* NH2 adsorbed on Si(111), with one Cl on each top Si atom, coverage 0.87 per nm², intact: r²SCAN+rVV10 (remark: not checked against measurements; distant slab atoms move, so it may depend on the cell's size; at best metastable, as a reacted form is lower in r2SCAN+rVV10) adsorbate binding energy E_b (more negative = stronger binding) -1.21 eV
* AlMe3 adsorbed on bare monoclinic HfO2(001), molecularly adsorbed at 0.95 per nm²: rev-vdW-DF2//r²SCAN+rVV10 (remark: not checked against measurements; counts from the monomer, though the vapour can be largely dimers; the surface is metastable, as it has a lower form; at best metastable, as a reacted form is lower in r2SCAN+rVV10) adsorbate binding energy E_b (more negative = stronger binding) -1.98 eV
* AlCl3 adsorbed on the α-quartz SiO2 (0001) surface (9.7 geminal silanols nm⁻²), molecularly adsorbed at 0.70 per nm²: RPA@PBEsol//r²SCAN+rVV10 (remark: not checked against measurements; counts from the monomer, though the vapour can be largely dimers) adsorbate binding energy E_b (more negative = stronger binding) -1.44 eV
* 1,2,4-triazole adsorbed on amorphous Si3N4 with 4.3 NH2 and 4.3 NH per nm², molecularly adsorbed at 0.86 per nm²: HSE06-D3//r²SCAN+rVV10 (remark: not checked against measurements; one small patch, and a learned potential made the glass; the surface is metastable, as it has a lower form) adsorbate binding energy E_b (more negative = stronger binding) -1.12 eV
* dicobalt hexacarbonyl tert-butylacetylene adsorbed on bare Mo(110), coverage 0.65 per nm², intact: rev-vdW-DF2 (remark: the same calculation in r2SCAN+rVV10 missed its lab check; partly dissociated, with a bond stretched by over 18%) adsorbate binding energy E_b (more negative = stronger binding) -8.51 eV
* SiI3CH2CHCH2 on a NiSi(010) surface terminated by both Ni and Si atoms (indexed with b < a < c): r²SCAN+rVV10//rev-vdW-DF2 (remark: the same calculation in rev-vdW-DF2 missed its lab check) adsorption energy ΔE_ads (exothermic negative) -2.73 eV, E_f (vs. CH4(g), SiH4(g), HI(g), H2(g)) -1.65 eV
* N2H4 adsorbed on the MeCp-precovered Ir(111) surface (1.2 MeCp/nm²), surface cell area 1.61 nm²: optB88-vdW//rev-vdW-DF2 (remark: the same calculation in rev-vdW-DF2 missed its lab check on clean surfaces) adsorption energy ΔE_ads (exothermic negative) -1.41 eV
* HexSH adsorbed on hydroxylated α-Al2O3(0001), with 15.3 bridging OH per nm², molecularly adsorbed at 0.73 per nm²: r²SCAN+rVV10 (remark: not checked against measurements) adsorbate binding energy E_b (more negative = stronger binding) -0.82 eV
* AlMeCl2 adsorbed on Ru(0001), with a full layer of H in fcc hollows, coverage 0.99 per nm², intact: r²SCAN+rVV10 (remark: not checked against measurements; counts from the monomer, though the vapour can be largely dimers) adsorbate binding energy E_b (more negative = stronger binding) -0.62 eV
* BH2F adsorbed on Rh(211): RPBE//rev-vdW-DF2 (remark: the same calculation in rev-vdW-DF2 missed its lab check; some starts fell apart, so it may be short-lived) adsorption energy ΔE_ads (exothermic negative) -1.56 eV, formation energy E_f with respect to gaseous BH3, HF and H2 -2.87 eV
* HexSH adsorbed on bare RuO2(110), molecularly adsorbed at 0.85 per nm²: rev-vdW-DF2 (remark: the same calculation in r2SCAN+rVV10 missed its lab check; at best metastable, as a reacted form is lower in r2SCAN+rVV10) adsorbate binding energy E_b (more negative = stronger binding) -2.38 eV
* AlI_ad on the NiAl(110) facet terminated by both Al and Ni and already bearing Cl adatoms at an areal density of 7.5 nm⁻², surface cell area 0.94 nm²: optB88-vdW//rev-vdW-DF2 (remark: the same calculation in rev-vdW-DF2 missed its lab check on clean surfaces) adsorption energy ΔE_ads (exothermic negative) -3.00 eV, shift in adsorption energy vs. the clean surface (positive if weaker) -0.65 eV